DFT results

At the r2SCAN level, orthorhombic titanium aluminide (Cmcm) shows a n(Ti 3d) per atom summed over filled states of 2.9, an occupied Ti 3d band center relative to the Fermi level of -1.24 eV, a n(Al 3p) per atom summed over filled states of 2.4 and an occupied Al 3p band center relative to the Fermi level of -2.92 eV.
At the r2SCAN level, tetragonal CaBi$_2$F$_8$ (I4/mmm) shows a Bader volume averaged over Ca sites of 11.6 Å^3, a Bader volume averaged over Bi sites of 16.6 Å^3 and a Bader volume averaged over F sites of 15.3 Å^3.
According to r2SCAN+rVV10, monoclinic Ag$_4$Sb$_3$Te$_8$ (C2/m) has a Drude plasma energy ħΩ_p of 3.38 eV, a root-mean-square Fermi velocity of 5.66 ×10⁵ m/s, a λ × ρ$_0$ of 26.3 ×10⁻¹⁶ Ω m², a min. plasma freq. of 3.20 eV, a maximum plasma frequency of 3.50 eV and a figure of merit ρλ along the optimal transport axis of 24.8 ×10⁻¹⁶ Ω m².
At the r2SCAN level, Hf2MoAl (Fm-3m) shows a Hf-5d N(E$_F$) per eV per Hf atom of 0.74, a Mo-4d N(E$_F$) per eV per Mo atom of 0.36 and an Al-3p N(E$_F$) per eV per Al atom of 0.17.
At the r2SCAN level, RbCr3Se3 (P63/m) shows a formation enthalpy of -0.86 eV/atom.
According to r2SCAN+rVV10, orthorhombic CaAl$_2$Te$_4$ (Cccm) has an elastic tensor component C$_{11}$ of 83.2 GPa, an elastic tensor component C$_{12}$ of 17.1 GPa, an elastic tensor component C$_{13}$ of 16.3 GPa, an elastic tensor component C$_{22}$ of 51.9 GPa, an elastic tensor component C$_{23}$ of 14.0 GPa and an elastic tensor component C$_{33}$ of 55.2 GPa.
According to r2SCAN, orthorhombic La$_3$YIn$_2$ (Pmc2$_1$) has an elastic tensor component C$_{44}$ of 10.0 GPa, an elastic tensor component C$_{55}$ of 30.3 GPa and an elastic tensor component C$_{66}$ of 26.6 GPa.
According to r2SCAN, tetragonal Pt$_5$CuZn$_4$ (P4/mmm) has a spectral reflectance R(λ) at 450 nm of 55 %, a spectral reflectance R(λ) at 550 nm of 57 %, a spectral reflectance R(λ) at 633 nm of 59 % and a spectral reflectance R(λ) at 650 nm of 60 %.
According to r2SCAN, tetragonal Th$_2$TlH$_4$ (I4/mcm) has a hyperbolic spectral bandwidth Δ(ħω) of 0.00 eV and an interband ε$_2$ averaged over 800–2500 nm of 21.
According to r2SCAN+rVV10, monoclinic K$_3$FeSe$_3$ (P2$_1$/c) has a m$_e$* of 40.00 m0.
At the r2SCAN level, BiCu2AlS4 (I-42m) shows an elastic tensor component C$_{11}$ of 95.9 GPa, an elastic tensor component C$_{12}$ of 73.2 GPa, an elastic tensor component C$_{13}$ of 61.0 GPa, an elastic tensor component C$_{33}$ of 82.3 GPa, an elastic tensor component C$_{44}$ of 9.2 GPa and an elastic tensor component C$_{66}$ of 3.1 GPa.
According to r2SCAN+rVV10, monoclinic Ba$_2$C$_2$At (C2/c) has an ε$_2$ at 3 eV excluding the intraband (Drude) term of 1.0 and an ε$_2$ at 5 eV excluding the intraband (Drude) term of 3.5.
According to r2SCAN, triclinic EuSe$_2$O$_5$ (P$\bar{1}$) has a Bader volume averaged over Eu sites of 16.2 Å^3, a Bader volume averaged over Se sites of 16.9 Å^3 and a Bader volume averaged over O sites of 14.5 Å^3.
According to r2SCAN+rVV10, TeSe2 (P-3m1) has a principal component of the electric field gradient at the tellurium site of 2.52 ×10²¹ V/m², an asymmetry parameter of the electric field gradient at Te of 0.00, a principal component of the electric field gradient at the selenium site of 2.35 ×10²¹ V/m² and an asymmetry parameter of the electric field gradient at Se of 0.00.
According to r2SCAN, tetragonal ScCo$_4$Sn$_6$ (I$\bar{4}$2m) has a Drude plasma energy ħΩ_p of 2.77 eV, a root-mean-square Fermi velocity of 3.60 ×10⁵ m/s, a λ × ρ$_0$ of 24.3 ×10⁻¹⁶ Ω m², a min. plasma freq. of 2.48 eV, a maximum plasma frequency of 2.90 eV and a figure of merit ρλ along the optimal transport axis of 22.4 ×10⁻¹⁶ Ω m².
At the r2SCAN+U+rVV10 level, RbMgCrCl6 (P312) shows a site-averaged Cr spin moment (incl. induced contributions) of 3 μB.